compound	space group	system	functional	remark	result
CH₃CHCH(ads) → CH₂CHCH(ads) + H(ads) on NiSi(111) with mixed Ni/Si termination	-	-	harmonic transition-state theory on optB88-vdW//rev-vdW-DF2	the same calculation in rev-vdW-DF2 missed its lab check on barriers	log10 of the forward rate constant in s⁻¹ (200 °C) -2.9; log10 of the forward rate constant in s⁻¹ (300 °C) -0.2; log10 of the forward rate constant in s⁻¹ (400 °C) 1.8; log10 of the backward rate constant in s⁻¹ (300 °C, per site at unit coverages) 0.3
polar orthorhombic HfO₂ (space group 29) with cation-site Ba at 3.12% and compensating O vacancies on 1.56% of the O sublattice	-	(001) layer biaxially strained by -2%, one Hf₃₁BaO₆₃ quasirandom cell, no configurational averaging	DFT (PBEsol)	not checked against measurements	mean static permittivity (at fixed strain) 21.0; static permittivity normal to the film (at fixed strain) 22.4; mean optical permittivity 5.14; static permittivity along the long axis a (at fixed strain) 18.9; static permittivity along b (at fixed strain) 21.8; static permittivity along the polar axis c (at fixed strain) 22.4
the Σ73 (11 5 0)[001] symmetric tilt grain boundary in bcc Mo	-	-	RPBE	not checked against measurements	work of separation 3.80 J/m²
hydroxylated α-cristobalite SiO₂(101) (single silanols, 4.9 OH/nm²)	-	adsorbed product of the step O-HfBr3* + H2S → O-HfBr2(SH)* + HBr (earlier: HfBr4 binds at O-H and loses Br as HBr), adsorption density 0.61 nm⁻²	r2SCAN on r2SCAN+rVV10 geometries	the product may have lower forms	shift of the vacuum level by the adsorbate (relative to the adsorbate-free surface) 0.46 eV
amorphous InGaZnO₄ generated with a cooling rate of 270 K/ps	-	Ga atom (bonded to 4 O at 1.81 to 1.89 Å), sample 8, generated by quenching, no defect introduced	r2SCAN meta-GGA	such values missed their lab check; a learned potential made the glass	quadrupole coupling C_Q of ⁷¹Ga 14.4 MHz; field-gradient asymmetry η 0.51
a-HfO₂ with an OH site density of 6.7 sites/nm²	-	reaction O-H* + HfI4 → O-HfI3* + HI at a full inhibitor layer of bis(dimethylamino)dimethylsilane (bound by SiMe2(NMe2)2 + H* → SiC4H12N* + C2H7N; 1.7 per nm²), cell footprint 1.19 nm², gas pressure set to 10 Pa	transition-state theory on HSE06-D3(BJ)//r2SCAN+rVV10	not checked against measurements; an unconfirmed saddle; one patch of a glass that a learned potential made; other bonds change too; with estimated vibrations	log10 of the reverse rate constant in s⁻¹ (250 °C) -4.1; log10 of the reaction probability per collision (250 °C) 0.0
reaction of H₃O⁺(aq) with the SiO₂ model cluster Si(OH)₂F-OSiH₃ that hydrolyzes the Si–O bond	-	1 further explicit water, etchant at 1 mol/L, associative path	ωB97M-V/SMD//B3LYP-D4	this method missed its lab check; a structure keeps a stray imaginary mode; with so few waters the separated reactants lie too high, so the etchant seems too reactive	Gibbs energy of the second transition state relative to the separated reactants (Si-O breaks and H transfer, 25 °C) 81.3 kJ/mol
single Ni adatom on a pseudomorphic monolayer Ni film on Ru(0001)	-	-	transition-state theory on RPBE with PBEsol's prefactor	not checked against measurements; it's partly embedded in the top layer; the added element's arrangement is assumed; only a scale, as the barrier is under 3 kT	rate per path of hopping in the easiest direction (250 °C) 5.9e+11 s⁻¹; rate per path of hopping in the easiest direction (400 °C) 9.8e+11 s⁻¹
reaction Co(tmeda)* → Co(CH3N(CH2)CH2CH2N(CH3)CH3)* + H* on Si-terminated CoSi2(111)	-	tmeda: tetramethylethylenediamine	optB88-vdW//rev-vdW-DF2	this method puts whole depositions too far uphill	reaction energy (each species adsorbed separately) 0.20 eV
amorphous InGaZnO_x (In/Ga/Zn molar ratio 3/1/2)	-	Zn atom (bonded to 5 O; 3.59 Å from the defect) at an O vacancy (charge 0; the missing O was bonded to 2 In and 1 Ga; nearest metals In at 1.7 Å, In at 2.3 Å, Ga at 2.4 Å, Ga at 3.1 Å and Zn at 3.5 Å)	r2SCAN meta-GGA	such values missed their lab check; a learned potential made the glass; it may ionize in a larger cell; the sign means little, as η is near 1	quadrupole coupling C_Q of ⁶⁷Zn 23.7 MHz; field-gradient asymmetry η 0.94
diamond cubic Si	-	Fe interstitial paired with substitutional Al (Feᵢ–Al_{Si}), charge +1, spin 2, about Cs symmetry, nucleus: Si with 3 Si at 2.35 to 2.40 Å, 1 Al at 2.51 Å and 1 Fe at 2.61 Å, 2.61 Å from the atom with the most spin, mean of 2 alike	r2SCAN on HSE06 geometries	-	net spin on the atom (in its Voronoi cell) 0.094 electrons
the reaction Ti(N(CH3)2)2(NH2)(Cp)* → Ti(N(CH3)2)(NH2)(Cp)* + N(CH3)2* on N/Ti-terminated TiN(100)	-	-	RPBE//rev-vdW-DF2	this method puts whole depositions too far uphill	reaction energy (each species adsorbed separately) -1.01 eV
clean In₂O₃(111), bixbyite (D5_3) structure	-	reaction In(Me2amd)3* + 3 H* (on O) → In vacancy holding 3 H + In(Me2amd)3(g) (Me2amd = N,N'-dimethylacetamidinate) at a top In atom (originally bonded to 5 O), 1.78 nm² slab cell	HSE06-D3(BJ)//r2SCAN+rVV10	not checked against measurements; a state may be metastable	desorption energy of the etch product 3.35 eV
Rh_6 cluster on β-Si₃N₄(101̄0) with 4.5 NH₂ and 4.5 NH groups per nm²	-	not reacted with the substrate	HSE06+D3(BJ)//r2SCAN+rVV10	the same calculation in r2SCAN+rVV10 missed its lab check; an atom lies within the surface; a lower flat form between the capping groups may have been missed	energy of the heaped or upright form less the flat-lying form -2.57 eV
As in place of one Cu atom 3.5 Å below the Al-terminated θ-CuAl2(001) surface	-	-	rev-vdW-DF2	-	height of As above the clean surface's top atoms -3.25 Å; displacement of As from the lattice site 0.21 Å; distance from As to the nearest Cu 2.56 Å; distance from As to the nearest Al 2.68 Å; Bader charge of As -1.60 e; largest displacement of a host atom 0.43 Å
LuPd₂Ge	Pnma	r2SCAN-optimized geometry, lattice parameters a > b > c	r2SCAN + spin-orbit coupling	-	ballistic conductance per area (across the (001) plane) 0.189 ×10¹⁵ S/m²; ballistic conductance per area (across the (100) plane) 0.191 ×10¹⁵ S/m²; ballistic conductance per area (across the (010) plane) 0.306 ×10¹⁵ S/m²; ballistic conductance per area (across the (110) plane) 0.245 ×10¹⁵ S/m²; ballistic conductance per area (across the (101) plane) 0.197 ×10¹⁵ S/m²; ballistic conductance per area (across the (011) plane) 0.230 ×10¹⁵ S/m²